First-principles data

Within GGA-PBEsol, In3As2Sb [P-3m1] (+1.2% uniaxial strain along [0001]) is found to have a density of states within about 0.2 eV of the Fermi energy of 0.481 states/eV per atom, an E_strained − E_unstrained of 0.497 meV per atom and a σ (uniaxial, tension positive) of 0.588 GPa.

Ti6O [P-31m] (-1.2% biaxial strain in the (11-20) plane) was studied in GGA-PBEsol, where its density of states within about 0.2 eV of the Fermi energy equals 0.746 states/eV per atom, its E_strained − E_unstrained equals 3.259 meV per atom and its mean in-plane stress (negative in compression) equals -3.020 GPa.

Within GGA-PBEsol, CaSn2S3 [P-3m1] (at 4.5 GPa) is found to have a threshold energy for strong absorption (10 per micrometer) of 1.682 eV, an optical reflectance for 589 nm light of 42.87 %, an optical constant n at 589 nm of 4.614, a k at 589 nm of 0.888, an optical constant n at 193 nm of 1.072 and a k at 193 nm of 2.073.

Within r²SCAN, Zr6RuC [P-1] is found to have a D_calc of 6.919 g/cm^3, an average nearest-neighbor distance ⟨dNN⟩ of 2.313 Å, an a-axis length of 5.132 Å, a lattice constant b of 5.805 Å, a c of 5.862 Å and a ⟨dNN⟩ (C site, 6-fold coordination) of 2.277 Å.

Within SCAN, ZrTa2C [Cmmm] is found to have a density of states within about 0.2 eV of the Fermi energy of 0.558 states/eV per atom and a ⟨vF⟩ of 3.755 10⁵ m/s.

Within GLLB-SC, In3GaSe4 [P3m1] is found to have an electron effective mass m* of 0.12 mₑ.

Zr2TaNbGe2 [Immm] (-2.4% biaxial strain in the (001) plane) was studied in r²SCAN, where its largest Zr–ligand distance in the first coordination shell equals 2.822 Å and its (001) out-of-plane strain equals 1.290 %.

titanium orthosilicate [Cmmm] was studied in mBJ, where its orientationally averaged effective hole mass (harmonic average) equals 1.947 mₑ.

YSc2Pb4 [Immm] was studied in HSE, where its computed electronic band gap equals 0.00 eV.

Ga4Al3Sb4As3 [R3m] was studied in GGA-PBEsol, where its computed electronic band gap equals 0.00 eV.

Within rVV10, C5H5NO3S [P21/c] (at 2 GPa) (remark: without LO-TO splitting) is found to have an ω_max(Γ) of 3199 1/cm.

Mg6Pd2AlGa [Pmm2] was studied in r²SCAN, where its density of states within about 0.2 eV of the Fermi energy equals 0.344 states/eV per atom.

Within evGW0@r2SCAN, In3GaAl3P7 [R3m] is found to have a computed electronic band gap of 1.93 eV.

Co3Ga2In2 [R-3m] (-0.75% biaxial strain in the (10-10) plane) was studied in GGA-PBEsol, where its mean atomic volume equals 14.5 Å3/atom.

Nb5V2 [I4/mmm] was studied in r²SCAN (remark: doubtful: the average over energy may be far from the value at the Fermi level itself, and can even change the other way), where its density of states within about 0.2 eV of the Fermi energy equals 1.466 states/eV per atom.

Within GGA-PBEsol, K3AuSn4 [Pmmn] is found to have a mean atomic volume of 35.3 Å3/atom.